Computed values

trigonal Cd3 Se2 Te1 in P-3m1, #164 was studied in PET-OMat-S (machine-learned potential), where its formation energy per atom equals -0.40 eV/atom.
tetragonal Cl6 K2 Pb1 Sn1 in P4/mmm, #123 was studied in PBE, where its formation energy per atom equals -1.43 eV/atom.
Within PBE, cubic C1 Mo4 Ni2 in Fd-3m, #227 is found to have a formation energy per atom of -0.11 eV/atom.
Experimentally, InSe (phase not stated) has a formation enthalpy of -118 kJ/mol (powder, 298.15 K, uncertainty 13 kJ/mol, auxiliary data not documented, oxygen combustion calorimetry). Within PBEsol, rocksalt indium monoselenide is found to have a formation energy per atom of -0.44 eV/atom.
Within SCAN, orthorhombic Si2 Ta1 Ti1 in Pmmm, #47 is found to have a formation energy per atom of -0.37 eV/atom.
tetragonal C2 Fe1 Gd2 Rh5 in P4/mbm, #127 was studied in PBE+U, where its formation energy per atom equals -0.16 eV/atom.
tetragonal Nb1 O6 Sr2 Zr1 in P4/mmm, #123 was studied in r2SCAN, where its formation energy per atom equals -3.30 eV/atom.
Mg3S2Te in P3m1 was studied in r2SCAN, where its formation energy per atom equals -1.40 eV/atom.
Within rVV10, tetragonal Ba1 Br4 Sn1 in P4/nmm, #129 is found to have a formation energy per atom of -1.73 eV/atom.
Within vdW-DF-C09, tetragonal copper gallium oxide (CuGaO2) in P4mm, #99 is found to have a formation energy per atom of -0.88 eV/atom.
Within r2SCAN, RuNiAl2 in P4/mmm is found to have a formation energy per atom of -0.74 eV/atom.
monoclinic Si5 Sn1 in P2/m, #10 was studied in PBE, where its formation energy per atom equals 0.09 eV/atom.
monoclinic Ag1 Au1 K4 P2 in C2/m, #12 (C2/m site ordering, fraction of unlike pairs = 33%) was studied in optB88-vdW (remark: doubtful: it includes the strain energy of another functional's geometry), where its formation energy per atom equals -0.51 eV/atom.
Within SevenNet-0 (machine-learned potential), Bi4TeSe in P-3m1 is found to have a formation energy per atom of -0.18 eV/atom.
Eu8CoAl3 in P63mc was studied in PBE+U, where its formation energy per atom equals -0.02 eV/atom.
Within optB88-vdW, In5AlAs4N2 in Pmm2 is found to have a formation energy per atom of -0.20 eV/atom.